Calculated properties

Compound  System  Theory  Remark  Intrinsic coercive field from the path's steepest slope (forward) [MV/cm]  Intrinsic coercive field from the path's steepest slope (backward) [MV/cm]
vacancy-compensated Mg-doped Pca2₁ Hf0.5Zr0.5O2, Mg on 3.12% of cation sites and vacancies on 1.56% of O sites  stress-free, one quasi-random Zr16Hf15MgO63 cell, uniform polarization reversal through the tetragonal structure  PBEsol  the same calculation in r2SCAN+rVV10 missed its lab check; real films switch at far lower fields  11.1  9.9
vacancy-compensated Sr-doped Pca2₁ ZrO2, Sr on 3.12% of cation sites and vacancies on 1.56% of O sites  (001) film at -2% biaxial strain, one quasi-random Zr31SrO63 cell, uniform polarization reversal with the polar and spacer layers swapping roles  PBEsol  the same calculation in r2SCAN+rVV10 missed its lab check; real films switch at far lower fields  8.6  6.8
polar orthorhombic (Pca21) Hf0.5Zr0.5O2 with Ga on 6.25% of the cation sites and compensating vacancies on 1.56% of the O sites  (001) film at +2% biaxial strain, one quasi-random Hf15Zr15Ga2O63 cell, uniform polarization reversal with oxygen crossing the cation planes, through Pbcm  PBEsol  the same calculation in r2SCAN+rVV10 missed its lab check; real films switch at far lower fields  17.3  15.8
vacancy-compensated Ba-doped Pca2₁ ZrO2, Ba on 3.12% of cation sites and vacancies on 1.56% of O sites  stress-free, one quasi-random Zr31BaO63 cell, uniform polarization reversal with the polar and spacer layers swapping roles  LDA  the same calculation in r2SCAN+rVV10 missed its lab check; real films switch at far lower fields  8.7  6.3
Pca2₁ HfO2 with Zr on 25% of cation sites, the dopants filling neighbouring cation planes one after another along b  stress-free, Hf24Zr8O64 cell, uniform polarization reversal with the polar and spacer layers swapping roles  r2SCAN+rVV10  this method missed its lab check; another path to the same state is lower; real films switch at far lower fields  17.5  17.5
Ce-doped polar orthorhombic HfO2 (Pca2₁) with Ce on 6.25% of cation sites  (001) film at -3% biaxial strain, one quasi-random Hf30Ce2O64 cell, uniform polarization reversal with oxygen crossing the cation planes, through Pbcm  LDA  the same calculation in r2SCAN+rVV10 missed its lab check; real films switch at far lower fields  21.1  21.0
wurtzite GaN:Ca (12.5% of cation sites) with compensating N vacancies (4.17% of N sites)  stress-free, one quasi-random Ga42Ca6N46 cell, uniform polarization reversal through the layered hexagonal structure  r2SCAN+rVV10  this method missed its lab check; real films switch at far lower fields  33.0  34.9
Ti-doped polar orthorhombic HfO2 (Pca2₁) with Ti on 6.25% of cation sites  (111) film at -1% biaxial strain, one quasi-random Hf30Ti2O64 cell, uniform polarization reversal through the tetragonal structure  r2SCAN+rVV10  this method missed its lab check; the tetragonal structure is distorted; real films switch at far lower fields  16.1  15.4